Computed values

At the LAK on r²SCAN geometries level, an O atom (bonded to 1 Ga and 2 Zn; 2.43 Å from the defect) at interstitial H (charge +1; as a hydroxyl; nearest metals Zn at 2.4 Å, In at 2.7 Å, Zn at 2.9 Å, Ga at 3.0 Å and Zn at 3.0 Å) in amorphous InGaZnO4 (cooled at 3 K/ps) (remark: such values missed their lab check; a learned potential made the glass; includes a lasting rearrangement of the glass) shows a quadrupole coupling C_Q of ¹⁷O of -4.71 MHz.